Simulation summary

Task: estimate the vdW-DF-cx result for B33 CuZr (+3% [001] uniaxial strain, lateral dimensions fixed).
Answer: average DOS within approximately ±0.2 eV of the Fermi level 0.991 states/eV per atom and ⟨v$_F$⟩ 2.297 10⁵ m/s

Task: estimate the revPBE result for hexagonal ordered In$_{0.75}$Al$_{0.25}$ [P$\bar{6}$m2].
Answer: average DOS within approximately ±0.2 eV of the Fermi level 0.470 states/eV per atom

Task: estimate the rev-vdW-DF2 result for orthorhombic SrHfPt$_2$Ga$_2$ [Imm2] (at 0.5 GPa).
Answer: average DOS within approximately ±0.2 eV of the Fermi level 0.571 states/eV per atom

Q: What does DFT (r2SCAN) give for tetragonal Fe$_2$Au$_3$ [I4/mmm]?
A: The average DOS within approximately ±0.2 eV of the Fermi level is 0.556 states/eV per atom and the largest atomic spin magnetic moment is 3.208 μ_B.